Calculated properties

Q: What does r²SCAN, of the electrons alone, at long wavelengths give for UO2(SO4) (P42/m)?
A: The refractive index is 1.696 and the birefringence is 0.090.

Task: estimate the r²SCAN, of the electrons alone, at long wavelengths result for the sodium thorium titanium oxide Na2ThTi3O9 (P-3c1).
Answer: refractive index 2.376 and birefringence 0.055

Q: What does r²SCAN, of the electrons alone, at long wavelengths give for Ra2AuSb (Fm-3m)?
A: The refractive index is 3.669 and the birefringence is 0.000.

Task: estimate the r²SCAN, of the electrons alone result for ordered AgBr0.5Cl0.5 (P4/mmm).
Answer: refractive index 2.206 and birefringence 0.002

Q: What does r²SCAN, of the electrons alone, at long wavelengths give for HfMo2O8 (I-4m2)?
A: The refractive index is 2.009 and the birefringence is 0.161.

Q: What does r²SCAN, of the electrons alone, at long wavelengths give for Al2HfO5 (P2/m)?
A: The refractive index is 1.724 and the birefringence is 0.141.

Task: estimate the r²SCAN, of the electrons alone, at long wavelengths result for Bi2HgSe2Br4 (C2/m).
Answer: refractive index 2.675 and birefringence 0.555

Task: estimate the r²SCAN, of the electrons alone result for ZrV2O6F2 (P-3m1).
Answer: refractive index 1.858 and birefringence 0.299